| Compound | Symmetry | Case | Functional | Remark | Formation enthalpy [eV] |
|---|---|---|---|---|---|
| ScPdP | P31m | neutral vacant phosphorus site (next to 6 Pd and 3 Sc), 27-atom simulation cell, with respect to the elemental phases | SevenNet-0 (machine-learned potential) | - | 1.72 |
| MgCdZn4O6 | Pm | neutral vacant oxygen site (site 5 of 6), 24-atom simulation cell, with respect to the elemental phases | DFT-LDA | doubtful: it includes the strain energy of another functional's geometry | 4.78 |
| MnCu3Al4 | P4/mmm | neutral Mn-on-Cu antisite (next to 8 Al and 6 Cu), 32-atom cell, from the pure elements | DFT (PBEsol) | - | -0.47 |
| Sn2Ge5Se2Te5 | Cm | neutral Sn-on-Ge antisite (site 4 of 5), 42-atom cell, from the pure elements | rev-vdW-DF2 | doubtful: it includes the strain energy of another functional's geometry | -0.28 |
| Ti3Ir2Si3 | Cmcm | neutral vacant titanium site (10-fold site), 48-atom simulation cell, with respect to the elemental phases | hybrid DFT (HSE06) | doubtful: it includes the strain energy of another functional's geometry | 3.39 |
| Ta3Mo3C4 | P4mm | neutral vacant tantalum site (site 2 of 3), 40-atom simulation cell, with respect to the elemental phases | MACE-MPA-0 (machine-learned potential) | - | 4.20 |
| Ba3Sr2Ca | Cmmm | neutral barium antisite on the strontium site, 24-atom simulation cell, with respect to the elemental phases | rMS-RPBEl | doubtful: it includes the strain energy of another functional's geometry | 0.00 |
| In5AlAs6 | P31m | neutral vacant indium site (site 1 of 2), 36-atom simulation cell, with respect to the elemental phases | PET-OMat-S (machine-learned potential) | - | 3.11 |
| Y3Sc3In2N8 | P2/m | neutral vacant nitrogen site (next to 1 In, 2 Sc and 3 Y), 32-atom simulation cell, with respect to the elemental phases | hybrid DFT (HSE06) | doubtful: it includes the strain energy of another functional's geometry | 3.45 |
| LaCo2Zn5 | Immm | neutral La vacancy, 32-atom cell, from the pure elements | BEEF-vdW | doubtful: it includes the strain energy of another functional's geometry | 4.01 |
| In2Ga3P3As2 | R3m | neutral vacant gallium site (site 1 of 3), 40-atom simulation cell, with respect to the elemental phases | DFT-LDA | doubtful: it includes the strain energy of another functional's geometry | 3.07 |
| Mg2GaAl3O8 | R3m | neutral magnesium antisite on the aluminum site, 56-atom simulation cell, with respect to the elemental phases | SevenNet-l3i5 (machine-learned potential) | - | 2.80 |